Calculated properties

We ran rev-vdW-DF2 on the reaction Rh(acac)(CO)2* → Rh(CH3C(O)CHC(CH2)O)(CO)2* + H* on Rh(100) (acac: acetylacetonate) and found that its breaking C-H bond distance at the TS is 1.44 Å, its imaginary frequency of the transition state (magnitude, rigid slab) is 681 1/cm, its net atomic Bader charges summed over the adsorbate in the transition state is -0.55 e and its ZPE correction to the forward barrier is -0.14 eV. We ran rev-vdW-DF2 on Ir(CH₂CHCH₂)₃* → Ir(CH₂CHCH₂)₂(CH₂CHCH)* + H* on Ir(211) already carrying 7.7 × 10¹⁴ CO/cm² (supercell area of 1.82 nm²) and found that its breaking C-H bond distance at the TS is 1.57 Å, its imaginary frequency of the transition state (magnitude, rigid slab) is 749 1/cm, its net atomic Bader charges summed over the adsorbate in the transition state is 0.14 e and its ZPE correction to the forward barrier is -0.16 eV.